Calculated properties

HSE06 predicts that an interface-adjacent O vacancy for o-HfO₂(100) on a-SiO₂ (at a depth of 0.6 Å in amorphous SiO₂ from interface 1, with 1 Hf and 1 Si nearest neighbors) (remark: one site in one model; the carrier is trapped on other atoms nearby; not converged with the cell's size; this method missed its lab check) has a thermodynamic transition level (0/-2) with respect to the valence band maximum of orthorhombic HfO₂ of 5.39 eV, an E_C − ε(0/-2) for orthorhombic HfO₂ of 0.64 eV, an ε(0/-2) − E_VBM, a-SiO₂ of 5.94 eV and a depth of the (0/-2) defect level below the conduction band edge of amorphous SiO₂ of 1.53 eV.